DFT (r2SCAN) run on BaSrAs2 [P-62m], (11-20) surface finished: γ_surf = 0.61 J/m^2
DFT (r2SCAN) run on ZnIr2S4 [Pnma], (011) surface (remark: may be polar) finished: γ_surf = 0.93 J/m^2
DFT (r2SCAN) run on Ti6Ru7Al [R-3], (11-20) surface finished: γ_surf = 2.94 J/m^2
DFT (r2SCAN) run on AlRuFeV (311) surface [F-43m], no spin finished: γ_surf = 3.45 J/m^2
DFT (r2SCAN) run on NiCoW4B4 (010) surface [Pmmm], no spin finished: γ_surf = 3.41 J/m^2
r2SCAN+rVV10 run on VRu2Ge (331) surface [Fm-3m] finished: γ_surf = 2.44 J/m^2
DFT (r2SCAN) run on Hf4SiN2 (130) surface [Cmcm] finished: γ_surf = 1.63 J/m^2
r2SCAN+rVV10 run on CdRbBrCl2 (101) surface [P4/mbm] finished: γ_surf = 0.31 J/m^2
r2SCAN+rVV10 run on MnMg2N2 (20-1) surface [C2/m] finished: γ_surf = 1.34 J/m^2
DFT (r2SCAN) run on AgCu7 (001) surface [Pmmm] finished: γ_surf = 1.36 J/m^2
DFT (r2SCAN) run on Co13Mn8Sb8 (0001) surface [R3m] finished: γ_surf = 1.39 J/m^2
r2SCAN+rVV10 run on KXe34F (11-22) surface [P-6m2] finished: γ_surf = 0.05 J/m^2
DFT (r2SCAN) run on Sc6InGa [P-6m2], (10-12) surface finished: γ_surf = 1.37 J/m^2
DFT (r2SCAN) run on bcc Ba (211) surface finished: γ_surf = 0.39 J/m^2
DFT (r2SCAN) run on TaGaPb2O6 (01-12) surface [R3] finished: γ_surf = 0.94 J/m^2
DFT (r2SCAN) run on MgSi2O5 (211) surface [Ima2] finished: γ_surf = 1.32 J/m^2